DFT results

Task: estimate the transition-state theory on PBEsol result for a single W adatom on Ru(0001) with Al in a quarter of its top layer (remark: not checked against measurements; the added element's arrangement is assumed).
Answer: adatom hop rate per path along the easy diffusion direction at 25 °C 1.9e-15 s⁻¹, adatom hop rate per path along the easy diffusion direction at 100 °C 5.7e-10 s⁻¹, adatom hop rate per path along the easy diffusion direction at 250 °C 0.00096 s⁻¹ and adatom hop rate per path along the easy diffusion direction at 400 °C 2.7 s⁻¹

Q: What does transition-state theory on PBEsol with r²SCAN+rVV10's prefactor give for F/Mo(110) (single adatom) (remark: the same calculation in r2SCAN+rVV10 missed its lab check on barriers; only a scale, as the barrier is under 3 kT)?
A: The adatom hop rate per path along the easy diffusion direction at 25 °C is 1.2e+12 s⁻¹, the adatom hop rate per path along the easy diffusion direction at 100 °C is 1.5e+12 s⁻¹, the adatom hop rate per path along the easy diffusion direction at 250 °C is 2e+12 s⁻¹ and the adatom hop rate per path along the easy diffusion direction at 400 °C is 2.4e+12 s⁻¹.

Q: What does transition-state theory on RPBE with PBEsol's prefactor give for a single Mo adatom on one layer of pseudomorphic Co on Cu(100) (remark: not checked against measurements; the adatom is metastable, as it's lower once it enters or rearranges the surface; the added element's arrangement is assumed)?
A: The adatom hop rate per path along the easy diffusion direction at 25 °C is 4.5 s⁻¹, the adatom hop rate per path along the easy diffusion direction at 100 °C is 970 s⁻¹, the adatom hop rate per path along the easy diffusion direction at 250 °C is 450000 s⁻¹ and the adatom hop rate per path along the easy diffusion direction at 400 °C is 1.4e+07 s⁻¹.

Q: What does transition-state theory on rev-vdW-DF2 give for a single Au adatom on bare tetragonal W2N(001), of the β-Mo2N type (remark: the same calculation in r2SCAN+rVV10 missed its lab check on barriers; the surface is metastable, as it has a lower form)?
A: The adatom hop rate per path along the easy diffusion direction at 25 °C is 0.021 s⁻¹, the adatom hop rate per path along the easy diffusion direction at 100 °C is 14 s⁻¹, the adatom hop rate per path along the easy diffusion direction at 250 °C is 24000 s⁻¹ and the adatom hop rate per path along the easy diffusion direction at 400 °C is 1.5e+06 s⁻¹.

Q: What does transition-state theory on RPBE with r²SCAN+rVV10's prefactor give for F/Al(111) (single adatom) (remark: the same calculation in r2SCAN+rVV10 missed its lab check on barriers)?
A: The adatom hop rate per path along the easy diffusion direction at 25 °C is 3.2e+07 s⁻¹, the adatom hop rate per path along the easy diffusion direction at 100 °C is 3.1e+08 s⁻¹, the adatom hop rate per path along the easy diffusion direction at 250 °C is 4.2e+09 s⁻¹ and the adatom hop rate per path along the easy diffusion direction at 400 °C is 1.8e+10 s⁻¹.

Q: What does transition-state theory on RPBE give for a single Pd adatom on Ni(111) (remark: the same calculation in r2SCAN+rVV10 missed its lab check on barriers; only a scale, as the barrier is under 3 kT)?
A: The adatom hop rate per path along the easy diffusion direction at 25 °C is 1e+11 s⁻¹, the adatom hop rate per path along the easy diffusion direction at 100 °C is 1.7e+11 s⁻¹, the adatom hop rate per path along the easy diffusion direction at 250 °C is 3.2e+11 s⁻¹ and the adatom hop rate per path along the easy diffusion direction at 400 °C is 4.6e+11 s⁻¹.

Q: What does transition-state theory on r²SCAN+rVV10 give for one Cu adatom on 0.25 ML I/Co(0001) (remark: not checked against measurements; the added element's arrangement is assumed; the prefactor is assumed, and may be tenfold off)?
A: The adatom hop rate per path along the easy diffusion direction at 25 °C is 82000 s⁻¹, the adatom hop rate per path along the easy diffusion direction at 100 °C is 4e+06 s⁻¹, the adatom hop rate per path along the easy diffusion direction at 250 °C is 3.5e+08 s⁻¹ and the adatom hop rate per path along the easy diffusion direction at 400 °C is 4.6e+09 s⁻¹.

Task: estimate the transition-state theory on PBEsol with r²SCAN+rVV10's prefactor result for an isolated Au adatom on clean β-Si3N4(0001) (remark: the same calculation in r2SCAN+rVV10 missed its lab check on barriers; the surface is metastable, as it has a lower form).
Answer: adatom hop rate per path along the easy diffusion direction at 25 °C 3.7e-18 s⁻¹, adatom hop rate per path along the easy diffusion direction at 100 °C 4e-12 s⁻¹, adatom hop rate per path along the easy diffusion direction at 250 °C 3e-05 s⁻¹ and adatom hop rate per path along the easy diffusion direction at 400 °C 0.20 s⁻¹

Task: estimate the transition-state theory on r²SCAN+rVV10 result for a single adatom of Mn on a one-layer-thick MoS2 sheet (remark: this method missed its lab check on barriers; functionals disagree on its spin).
Answer: adatom hop rate per path along the easy diffusion direction at 25 °C 9.7e+08 s⁻¹, adatom hop rate per path along the easy diffusion direction at 100 °C 5.2e+09 s⁻¹, adatom hop rate per path along the easy diffusion direction at 250 °C 3.6e+10 s⁻¹ and adatom hop rate per path along the easy diffusion direction at 400 °C 1e+11 s⁻¹

Q: What does transition-state theory on PBEsol with r²SCAN+rVV10's prefactor give for a single Ti adatom on Pt(111) (remark: the same calculation in r2SCAN+rVV10 missed its lab check on barriers)?
A: The adatom hop rate per path along the easy diffusion direction at 25 °C is 1.5e+08 s⁻¹, the adatom hop rate per path along the easy diffusion direction at 100 °C is 1.2e+09 s⁻¹, the adatom hop rate per path along the easy diffusion direction at 250 °C is 1.2e+10 s⁻¹ and the adatom hop rate per path along the easy diffusion direction at 400 °C is 4.4e+10 s⁻¹.

Q: What does transition-state theory on PBEsol give for one Cu adatom on 0.25 ML S/Rh(111) (remark: not checked against measurements; the added element's arrangement is assumed)?
A: The adatom hop rate per path along the easy diffusion direction at 25 °C is 5.4e+07 s⁻¹, the adatom hop rate per path along the easy diffusion direction at 100 °C is 4.2e+08 s⁻¹, the adatom hop rate per path along the easy diffusion direction at 250 °C is 4.3e+09 s⁻¹ and the adatom hop rate per path along the easy diffusion direction at 400 °C is 1.6e+10 s⁻¹.

Q: What does transition-state theory on PBEsol with r²SCAN+rVV10's prefactor give for a single Mo adatom on 1 ML pseudomorphic Ru/Ir(111) (remark: not checked against measurements; the added element's arrangement is assumed)?
A: The adatom hop rate per path along the easy diffusion direction at 25 °C is 350 s⁻¹, the adatom hop rate per path along the easy diffusion direction at 100 °C is 35000 s⁻¹, the adatom hop rate per path along the easy diffusion direction at 250 °C is 6.4e+06 s⁻¹ and the adatom hop rate per path along the easy diffusion direction at 400 °C is 1.2e+08 s⁻¹.

Task: estimate the transition-state theory on PBEsol result for a single Cu adatom on bare α-quartz SiO2(0001), closed by siloxane bridges (remark: the same calculation in r2SCAN+rVV10 missed its lab check on barriers; the search for paths was incomplete; the prefactor is assumed, and may be tenfold off; only a scale, as the barrier is under 3 kT).
Answer: adatom hop rate per path along the easy diffusion direction at 25 °C 5.8e+11 s⁻¹, adatom hop rate per path along the easy diffusion direction at 100 °C 1.2e+12 s⁻¹, adatom hop rate per path along the easy diffusion direction at 250 °C 2.8e+12 s⁻¹ and adatom hop rate per path along the easy diffusion direction at 400 °C 4.9e+12 s⁻¹

Task: estimate the transition-state theory on PBEsol result for a single Nb adatom on graphene (remark: the same calculation in r2SCAN+rVV10 missed its lab check on barriers; assumes that the spin changes freely along the path; functionals disagree on its spin; the prefactor is assumed, and may be tenfold off).
Answer: adatom hop rate per path along the easy diffusion direction at 25 °C 740 s⁻¹, adatom hop rate per path along the easy diffusion direction at 100 °C 92000 s⁻¹, adatom hop rate per path along the easy diffusion direction at 250 °C 2.4e+07 s⁻¹ and adatom hop rate per path along the easy diffusion direction at 400 °C 5.7e+08 s⁻¹

Task: estimate the transition-state theory on r²SCAN+rVV10 result for a single Ru adatom on 1 ML pseudomorphic Ta/W(110) (remark: not checked against measurements; the added element's arrangement is assumed).
Answer: adatom hop rate per path along the easy diffusion direction at 25 °C 1.2 s⁻¹, adatom hop rate per path along the easy diffusion direction at 100 °C 330 s⁻¹, adatom hop rate per path along the easy diffusion direction at 250 °C 210000 s⁻¹ and adatom hop rate per path along the easy diffusion direction at 400 °C 7.3e+06 s⁻¹

Task: estimate the transition-state theory on r²SCAN+rVV10 result for a single In adatom on Si(111), with one H on each top Si atom (remark: this method missed its lab check on barriers; a lower site between the capping atoms may have been missed; only a scale, as the barrier is under 3 kT).
Answer: adatom hop rate per path along the easy diffusion direction at 100 °C 5.2e+10 s⁻¹, adatom hop rate per path along the easy diffusion direction at 250 °C 1.2e+11 s⁻¹ and adatom hop rate per path along the easy diffusion direction at 400 °C 1.8e+11 s⁻¹